According to r²SCAN, PbMg2Se2Te (space group #156) has a heat of formation of -1.03 eV atom⁻¹.

At the GAM level, Fe4Co3 (space group #139) (remark: doubtful: it includes the strain energy of another functional's geometry) shows a heat of formation of -0.08 eV atom⁻¹.

At the MACE-MPA-0 (machine-learned potential) level, RuMoN2 (space group R-3m) shows a heat of formation of 0.27 eV atom⁻¹.

According to MACE-MPA-0 (machine-learned potential), Ni3CoSn3 (space group #8) has a heat of formation of -0.03 eV atom⁻¹.

At the r2SCAN+rVV10 level, Zr2TiS2Se4 (space group #164) shows a heat of formation of -1.53 eV atom⁻¹.

At the GGA-PBEsol level, ordered Hf0.75Zr0.25Ru (space group #12) shows a heat of formation of -0.73 eV atom⁻¹.

According to GGA-PBEsol, ordered Mg0.2Hg0.4Zn0.4Te (space group #44) has a heat of formation of -0.36 eV atom⁻¹.

According to GGA-PBEsol, La4SiSbTe2 (space group #74) has a heat of formation of -1.29 eV atom⁻¹.

According to revTPSS, Ti4TaC5 (space group #87) (remark: doubtful: it includes the strain energy of another functional's geometry) has a heat of formation of -0.99 eV atom⁻¹.

According to r²SCAN, Cs2TaBr6 (space group #225) has a heat of formation of -1.66 eV atom⁻¹.

According to LDA, LaFe3Ge2 (space group #194) (in the ferromagnetic phase) (remark: doubtful: it includes the strain energy of another functional's geometry) has a heat of formation of -0.38 eV atom⁻¹.

At the PET-OMat-S (machine-learned potential) level, Lu6ZnIn2 (space group #189) shows a heat of formation of -0.27 eV atom⁻¹.

According to RPA@PBEsol, VMn2Si (space group #123) (remark: doubtful: it includes the strain energy of another functional's geometry) has a heat of formation of -0.39 eV atom⁻¹.

At the r2SCAN+rVV10 level, Pt3SSe5 (space group #8) shows a heat of formation of -0.45 eV atom⁻¹.

According to rVV10, ordered Mg2SeI1.5Br0.5 (space group #8) has a heat of formation of -1.38 eV atom⁻¹.

According to HSE, Ir2CoNiAl4 (space group P4/mmm) (remark: doubtful: it includes the strain energy of another functional's geometry) has a heat of formation of -0.87 eV atom⁻¹.